DFT results

| Compound | Symmetry | Theory | Result |
|---|---|---|---|
| orthorhombic LaCu₂Sn | Pmmn, no. 59 | r2SCAN | elastic constant (C44) 26.6 GPa; elastic constant (C55) 38.0 GPa; elastic constant (C66) 41.3 GPa |
| Fe3Co4Ge | P4/mmm | r2SCAN | interband ε2 (0.5 eV) 30; interband ε2 (0.75 eV) 17; interband ε2 (1 eV) 14; interband ε2 (1.25 eV) 23; interband ε2 (1.5 eV) 21; interband ε2 (2 eV) 26 |